bare germanium (001) wafer surface, 2×1 reconstructed, reaction SiHCl3(g) → SiHCl2* + Cl* (dissociative adsorption; the two halves go to the two atoms of one dimer) at whichever two nearby dimer atoms give the lowest path (bare Ge and bare Ge), cell cross-section 2.56 nm² parallel to the surface by r²SCAN+rVV10 (remark: not checked against measurements) -> adsorption energy before reaction (negative if bound) -0.42 eV, reaction energy (from the separated reactants to the product) -1.63 eV
ligand exchange reaction [CdF(H2O)5]⁺ + F⁻ → [CdF2(H2O)4] + H2O in water by LC-ωPBE-D3(BJ)/SMD//B3LYP-D4 with no outer waters (remark: the same calculation in ωB97M-V/SMD missed its lab check; the method's mean absolute error on like measurements is 8.8 log units) -> log10 of the binding constant at 25 °C 8.7
CH3C(C)CCH2* + O* → CH3C(C)CCH* + OH* on Ru(0001) by optB88-vdW//rev-vdW-DF2 (remark: the same calculation in rev-vdW-DF2 missed its lab check) -> activation barrier from the separately adsorbed reactants 1.58 eV
Ge–H bond-breaking reaction between the OH⁻ anion and the Ge model cluster Ge(GeH3)2(OH)-H with water as solvent, 3 additional explicit water molecules, 1 M etchant, associative mechanism by LC-ωPBE-D3(BJ)/SMD//B3LYP-D4 (remark: this method missed its lab check; rough, as its top isn't a saddle; ωB97M-V's barriers for Ge and SiGe are far above those from measured etch rates) -> Gibbs energy barrier at 25 °C (largest rise from the reactants or any minimum reached first) 107.9 kJ/mol, log10 of the Eyring rate per bond in s⁻¹ (25 °C, 1 mol/L of etchant) -6.1
O vacancy with added 2 F near the interface of amorphous SiO2 on amorphous InGaZnO4 (model 2), a-InGaZnO4 side of interface 1, d = 2.3 Å by r²SCAN (remark: one site in one model; the defect moves or rebonds away from this site; an unsure charge correction; a lower structure may be missing; not checked against measurements) -> binding energy (positive if bound) relative to 2 separate atoms of interstitial F 7.0 Å into the amorphous InGaZnO4 (Fermi level at the VBM of amorphous InGaZnO4) 0.70 eV, binding energy (positive if bound) relative to 2 separate atoms of interstitial F 7.0 Å into the amorphous InGaZnO4 (Fermi level at mid-gap of amorphous InGaZnO4) 1.79 eV, binding energy (positive if bound) relative to 2 separate atoms of interstitial F 7.0 Å into the amorphous InGaZnO4 (Fermi level at the CBM of amorphous InGaZnO4) 1.79 eV
an isolated pair of neutral Cl and Pt atoms, lowest electronic state found, relative to the separate atoms by scalar-relativistic PBE0 (remark: not checked against measurements) -> interaction energy (0.3 Å apart) 7712.1 eV, interaction energy (0.35 Å apart) 5176.2 eV, interaction energy (0.4 Å apart) 3585.0 eV, interaction energy (0.45 Å apart) 2532.4 eV, interaction energy (0.5 Å apart) 1828.5 eV, interaction energy (0.6 Å apart) 1018.5 eV
gas-phase electron-impact dissociative ionization PH2(OH) + e⁻ → H⁺ + PH(OH) + 2e⁻ by ωB97M-V//ωB97X-D3(BJ) (remark: not checked against measurements) -> thermochemical threshold energy at 0 K 16.71 eV
SiH2I2 adsorbed on the Si-terminated HfSi(210) surface (b < c < a) by rev-vdW-DF2 (remark: this method missed its lab check on binding energies; some starts fell apart, so it may be short-lived) -> harmonic free energy of adsorption at 10 Pa (200 °C) -0.77 eV, harmonic free energy of adsorption at 10 Pa (300 °C) -0.50 eV, harmonic free energy of adsorption at 10 Pa (400 °C) -0.23 eV
a-Al2O3 with an OH site density of 7.2 sites/nm², reaction Mo(CO)6 → Mo(CO)5* + CO at a full inhibitor layer of butyl(dimethylamino)dimethylsilane (bound by SiMe2(nBu)(NMe2) + H* → SiC6H15* + C2H7N; 2.7 per nm²), 1.11 nm² slab cell, gas phase at 10 Pa by transition-state theory on r²SCAN+rVV10 (remark: not checked against measurements; from a constrained structure, not a true saddle; one patch of a glass that a learned potential made; the final products' energy is unknown; the slab has a lower form; with estimated vibrations) -> log10 of the net rate per site in s⁻¹, ignoring competing reactions (150 °C) -64.2, log10 of the net rate per site in s⁻¹, ignoring competing reactions (250 °C) -52.0, log10 of the net rate per site in s⁻¹, ignoring competing reactions (350 °C) -43.7
zinc-blende SiGe (F-43m), Ga on Si's site next to interstitial H, an ordered alloy, charge 0, Cs symmetry, further mode above the host's phonon bands: the only one, largest on a Si with 4 Ge as neighbours by r²SCAN -> harmonic wavenumber 431 cm-1
a free-standing (110) film of 4 cation layers cut from rutile (P42/mnm) TiO2, 2×1 cell, with 4 HF taken up on each face per 38 Å² cell by r²SCAN on r²SCAN+rVV10 geometries (remark: not checked against measurements; these methods wrongly put other TiO2 phases below rutile) -> energy relative to the bulk rutile (P42/mnm) phase and free HF at 0 K -294.8 meV per cation
gas-phase reaction GaI3 + HF → GaFI2 + HI by ωB97M(2)//PBE0-D3(BJ) (remark: not checked against measurements; the saddle lies below the separated products; the barrier from the reactants' complex may be much higher) -> activation enthalpy at 298 K (one step, from separated reactants) 38.1 kJ/mol
4H-SiC, Pt interstitial (Pt_i), lowest-energy structure taken separately for each charge by r²SCAN (remark: not checked against measurements) -> transition level above valence band (+1/0) 0.75 eV, pressure coefficient of the transition level's height above the valence band (+1/0) 4 meV/GPa, pressure coefficient of the transition level's depth below the conduction band (+1/0) -2 meV/GPa
ZnGaInO4 (P2/m, monoclinic), Li-for-Zn substitution (Li_Zn), Ga and Zn ordered in rows, charge +1, spin 1, about C1 symmetry, nucleus: O with 1 Li at 1.95 Å and 3 In at 2.14 to 2.16 Å, 2.83 Å from the atom with the most spin by HSE06 -> net p spin on the atom (in its PAW sphere) 0.067 electrons
MoSi2(110) surface step SiH2Br(a) → SiH2(a) + Br(a) (tetragonal phase, Mo/Si-terminated) by rev-vdW-DF2 (remark: not checked against measurements) -> reaction energy (each species adsorbed separately) -0.50 eV
monoclinic HfO2 (P21/c), interstitial Zr, in the lowest form on its migration path by r²SCAN (remark: a rival form or path lies close; not checked against measurements) -> lowest principal value of the elastic dipole (positive if it expands the crystal) (charge +4, Fermi level at the valence band top) 15.9 eV, middle principal value of the elastic dipole (positive if it expands the crystal) (charge +4, Fermi level at the valence band top) 29.6 eV, highest principal value of the elastic dipole (positive if it expands the crystal) (charge +4, Fermi level at the valence band top) 34.8 eV
β-Si3N4(0001) with 6.0 NH2 and 6.0 NH per nm², recoil ejection of Si(NH2) from the surface, kick along the outward normal to the group Si(NH2) as a whole, which has 3 Si-N bonds to the surface and whose Si lies 2.27 Å below the highest atom, 1.50 nm² cell at 0 K by r²SCAN (remark: not checked against measurements) -> frozen-atom removal energy (to take neutral Si(NH2) far away with every atom frozen) 12.71 eV
tetragonal (P42/nmc) ZrO2 with uncompensated O vacancies on 3.12% of the O sites, relaxed lattice, Zr32O62 simulation cell by r²SCAN+rVV10 -> effective coordination number of Zr 6.5, mean bond length of Zr 2.156 Å, effective coordination number of O 3.4, mean bond length of O 2.155 Å
two-atom system of uncharged Cd and Tl in free space, lowest-lying state found, unrestricted orbitals by scalar-relativistic r²SCAN -> expectation value of S² (0.9 Å apart) 0.75, expectation value of S² (1 Å apart) 0.76, expectation value of S² (1.1 Å apart) 0.76, expectation value of S² (1.2 Å apart) 0.76, expectation value of S² (1.3 Å apart) 3.76, expectation value of S² (1.4 Å apart) 3.76
O-vacancy defect near the interface between HfO2 and Si(001), HfO2 on the top face of Si(001), site bonded to 4 Hf in the amorphous HfO2, 3.8 Å from interface 1 by r²SCAN (remark: one site in one model; not converged with the cell's size; a lower structure may be missing; the same calculation in HSE06 missed its lab check) -> effective correlation energy U (charge +1) -0.15 eV
NbSi2 (P6_222, hexagonal), freestanding 0.48-nm-diameter nanowire oriented along the [2-1-10] direction, 6 atoms per unit cell, composition Nb2Si4, T = 300 K, transport along the wire axis by PBEsol on rescaled r²SCAN geometries (remark: not checked against measurements; partly reconstructed from the ideal cut; gapped, so only thermal carriers conduct and the value is very unsure) -> ballistic conductance 0.214 G₀, ballistic conductance per cross-sectional area 0.0915 ×10¹⁵ S/m², ratio to the bulk's ballistic conductance per area 0.254, ratio to the bulk's conductivity (at the same constant relaxation time) 0.180
P42/nmc tetragonal Hf0.25Zr0.75O2, Ba on 6.25% of cation sites, compensating O vacancies on 3.12% of O sites, fully relaxed, single Zr23Hf7Ba2O62 SQS by r²SCAN+rVV10 (remark: the tetragonal cell is distorted, and is tetragonal only on average) -> effective coordination number of O 3.3, mean bond length of O 2.150 Å
gas-phase ion-pair formation e⁻ + ZnEt(OiPr) → ZnEt⁻ + OiPr⁺ (rearranged) + e⁻ by B2GP-PLYP-D3(BJ)//ωB97X-D3(BJ) (remark: not checked against measurements) -> thermochemical threshold energy at 0 K 8.67 eV
two-atom system of uncharged He and Cd in free space, most stable electronic state found by scalar-relativistic r²SCAN -> highest occupied orbital energy (1.3 Å apart) -4.38 eV, highest occupied orbital energy (1.4 Å apart) -4.54 eV, highest occupied orbital energy (1.5 Å apart) -4.69 eV, highest occupied orbital energy (1.6 Å apart) -4.83 eV, highest occupied orbital energy (1.8 Å apart) -5.08 eV, highest occupied orbital energy (2 Å apart) -5.29 eV